[HSEsol] AlCaNi, (010)-oriented film, thickness t ≈ 8 Å (ordered-cell indices), Pt substitution at the outermost Ni sites: work function = 3.17 eV
[DFT (PBEsol)] cubic CoV(110) in Pm-3m, No. 221, 6.1 Å thin film: work function = 4.54 eV
[HSE06 hybrid DFT] tetragonal Ge2Ni7Si(100) in I4/mmm, No. 139, 3.6 Å thin film: work function = 4.79 eV
[vdW-DF3-opt1] ZrCoBC in P4/nmm, (100) surface, 5.0 Å film: work function = 4.51 eV